{"compound": "elementary step BH2OC(CH3)(CHC(CH3)(O))* → BHOC(CH3)(CHC(CH3)(O))* + H* over the Ru(0001) slab", "method": "rev-vdW-DF2", "remark": "this method missed its lab check; a lower, chelated state may have been missed", "reaction barrier measured from the adsorbed reactant [eV]": 0.04}
{"compound": "Si2Cl6* → SiCl2SiCl3* + Cl* over Si-terminated TaSi2(10-12) in the presence of 6.5 CH3 per nm²", "system": "1.53 nm² surface supercell", "method": "r²SCAN+rVV10//rev-vdW-DF2", "remark": "the same calculation in rev-vdW-DF2 missed its lab check on clean surfaces' barriers; the surface itself rearranges; the barrier may be too low, as DFT didn't follow the whole path", "reaction barrier measured from the adsorbed reactant [eV]": 0.87, "ETS − E(gas-phase reactant) [eV]": 0.31}
{"compound": "reaction Hf(NH2)CpCl3* → Hf(HCl)Cp(NH)Cl2* on Hf/N-terminated HfN(100)", "method": "optB88-vdW//rev-vdW-DF2", "remark": "the same calculation in rev-vdW-DF2 missed its lab check; the path's real top is probably higher; probably too high; only an estimate, as no saddle converged", "reaction barrier measured from the adsorbed reactant [eV]": 2.57}
{"compound": "CH3CH2CH2CH2(ads) → CH3CH2CHCH2(ads) + H(ads) on the Rh(100) surface", "method": "optB88-vdW//rev-vdW-DF2", "remark": "the same calculation in rev-vdW-DF2 missed its lab check", "reaction barrier measured from the adsorbed reactant [eV]": 0.23}
{"compound": "the reaction WCl5* → WCl4* + Cl* on Si-terminated tetragonal WSi2(112) precovered with 7.2 H per nm²", "system": "1.24 nm² cell", "method": "RPBE//rev-vdW-DF2", "remark": "the layer rearranges into a higher form than its reference, and a lower one may exist; the surface itself rearranges", "reaction barrier measured from the adsorbed reactant [eV]": 0.59}
{"compound": "ZrHBr3* → ZrBr3* + H* step on Al-terminated D0₂₃-ZrAl3(110)", "method": "optB88-vdW//rev-vdW-DF2", "remark": "the same calculation in rev-vdW-DF2 missed its lab check", "reaction barrier measured from the adsorbed reactant [eV]": 0.68}
{"compound": "the reaction TiCpCl3* → TiCl3* + (Cp)* on Si-terminated C54-TiSi2(111) precovered with 17.6 Ti per nm²", "system": "1.36 nm² cell", "method": "r²SCAN+rVV10//rev-vdW-DF2", "remark": "the same calculation in rev-vdW-DF2 missed its lab check on clean surfaces' barriers; the program warned about an electronic state; an adsorbed state may be short-lived; it may split as it lands; may include the slab's own magnetism; DFT didn't follow the whole path", "reaction barrier measured from the adsorbed reactant [eV]": 0.70}
{"compound": "elementary step BH2OC(CH3)(CHC(CH3)(O))* → BHOC(CH3)(CHC(CH3)(O))* + H* over the Mo(110) slab", "method": "RPBE//rev-vdW-DF2", "remark": "a lower, chelated state may have been missed", "reaction barrier measured from the adsorbed reactant [eV]": 0.17}
{"compound": "CH2CHCH(ads) → CHCHCH(ads) + H(ads) on Al/Cu-terminated η2-CuAl(001) in the b < c < a axis setting", "method": "r²SCAN+rVV10//rev-vdW-DF2", "remark": "the same calculation in rev-vdW-DF2 missed its lab check", "reaction barrier measured from the adsorbed reactant [eV]": 1.20}
{"compound": "reaction Ni(CH2CHCH2)(Cp)* → Ni(Cp)* + CH2CHCH2* on Al-terminated NiAl(100)", "method": "r²SCAN+rVV10//rev-vdW-DF2", "remark": "the same calculation in rev-vdW-DF2 missed its lab check; the saddle has no imaginary mode on a rigid slab; the barrier may be too low, as DFT didn't follow the whole path", "reaction barrier measured from the adsorbed reactant [eV]": 0.15, "ETS − E(gas-phase reactant) [eV]": -3.74}
{"compound": "elementary step CH3CH2NH2* → CH2CH2NH2* + H* at the Co/Si-terminated (110) surface of CoSi2", "method": "optB88-vdW//rev-vdW-DF2", "remark": "the same calculation in rev-vdW-DF2 missed its lab check", "reaction barrier measured from the adsorbed reactant [eV]": 1.08, "ETS − E(gas-phase reactant) [eV]": -0.23}
{"compound": "the reaction SiBr4* → SiBr3* + Br* on Si-terminated Mo5Si3(110)", "method": "r²SCAN+rVV10//rev-vdW-DF2", "remark": "the same calculation in rev-vdW-DF2 missed its lab check", "reaction barrier measured from the adsorbed reactant [eV]": 0.44, "ETS − E(gas-phase reactant) [eV]": -0.09}